[r²SCAN with semicore states] glassy InGaZnO4, In atom (bonded to 6 O at 2.10 to 2.27 Å), defect-free, quenched sample 6 (remark: such values missed their lab check, which had only other elements; a learned potential made the glass): C_Q(¹¹⁵In) = -164 MHz
[rev-vdW-DF2] HF adsorbed on NiSi(111) exposing both Ni and Si atoms: F–H bond distance in the adsorbate = 0.95 Å
[ωB97M-V/SMD//B3LYP-D4] aqueous oxidation of the Si-H bond of Si-H at a corner of a ten-atom cage cut from silicon and capped with H, as on a (111) face (a cluster model of silicon) by H2O2, 3 further explicit waters, etchant at 1 mol/L, multistep oxidation (remark: this method missed its lab check): G_rel of the reactant complex (RC) at 25 °C, with the infinitely separated reactants set to zero = 27.7 kJ/mol, ΔG(INT) vs. separated reactants (adduct, 25 °C) = 105.9 kJ/mol, G_rel of TS2 (H–O formation, Si–H and O–O scission, 25 °C, zero at isolated reactants) = 145.6 kJ/mol, Gibbs free energy of the product complex relative to the separated reactants at 25 °C = -378.8 kJ/mol
[r2SCAN] V_Si near the Si4O5N2/Si(001) interface, 8.9 Å into the Si from interface 2, at a site bonded to 4 Si (remark: one site in one model; a nearby site is lower; a lower state of another sort isn't counted; the defect moves or rebonds away from this site; the same calculation in HSE06 missed its lab check): thermodynamic transition level ε(-1/-2) relative to the Si valence band maximum = 0.76 eV
[detailed balance with unit sticking on optB88-vdW//rev-vdW-DF2] MoOBr2 on the (111) surface of molybdenum (remark: the same calculation in rev-vdW-DF2 missed its lab check on binding energies): log10 of the thermal desorption rate constant k_des in s⁻¹ at 200 °C = -49.9, log10 of the thermal desorption rate constant k_des in s⁻¹ at 300 °C = -37.9, log10 of the thermal desorption rate constant k_des in s⁻¹ at 400 °C = -29.5
[r2SCAN] amorphous indium gallium zinc oxide with an atomic ratio of In:Ga:Zn = 2:3:1, O atom (bonded to 3 In and 1 Zn at 2.13 to 2.22 Å), defect-free, quenched sample 1 (remark: such values missed their lab check; a learned potential made the glass): ¹⁷O quadrupolar coupling constant C_Q = 2.54 MHz, asymmetry parameter η of the electric field gradient tensor = 0.69
[RPBE on r²SCAN geometries] trigonal ditantalum nitride in P-31m, interstitial nickel atom (remark: not checked against measurements): impurity formation energy of Ni with μ_Ni = E_bulk(Ni) = 3.27 eV
[PBE0-D3(BJ)//ωB97X-D3(BJ)] gas-phase EI fragmentation Co(O)H2 + e⁻ → [Co(O)H]⁺ (rearrangement ion) + H + 2e⁻ (remark: not checked against measurements; the double hybrid and the other functionals disagree; a species has a lower, rearranged form; the neutral has a lower form): 0 K thermochemical limit for the reaction = 7.78 eV
[HSE06 + Boltzmann transport with a constant mean free path] La3Pt2 in R-3, r2SCAN structure (remark: not checked against measurements): orbital MR (B ⊥ I, Bλ = 100 T nm, three-axis average) = 6.5 %, orbital MR (B ⊥ I, Bλ = 1000 T nm, three-axis average) = 130 %, ordinary (orbital) longitudinal magnetoresistance averaged over three axes at a field–mean-free-path product of 100 T nm = 3.7 %, ordinary (orbital) longitudinal magnetoresistance averaged over three axes at a field–mean-free-path product of 1000 T nm = 59 %
[RPBE] hexagonal tantalum nitride in P-6m2, WC-type structure, in shear on (10-10) along [-12-10], other stresses relaxed (remark: the same calculation in r2SCAN missed its lab check): theoretical strength in shear τth (first local maximum of the Cauchy stress) = 40.4 GPa
[HSE06+rVV10 on r²SCAN+rVV10 geometries] lone ruthenium atom on a free-standing one-layer 1T-TiS2 membrane with one missing S atom in the top face (remark: the same calculation in r2SCAN+rVV10 missed its lab check): ΔETS for atom permeation, referenced to the gas-phase atom = -2.83 eV, relative energy of the pass-through transition state (zero: adatom on pristine sheet) = 1.68 eV
[r²SCAN+rVV10 on rev-vdW-DF2 geometries] clean Cu2O(111) surface, ordered monolayer of the phosphonic acid C4H11O3P (R-PO(OH)2 → RPO3H* + H*, R = butyl, H* on a surface anion) (remark: this kind of calculation missed its lab check; a non-stoichiometric surface may be more stable; at one density or more, not every molecule is bonded to the surface; at one density or more, protons moved, so the layer isn't quite the equation's product; at one density or more, includes a rearrangement of the surface): optimal packing density in terms of energy per molecule, comparing 3.23 and 4.84 = 3.23 molecules/nm²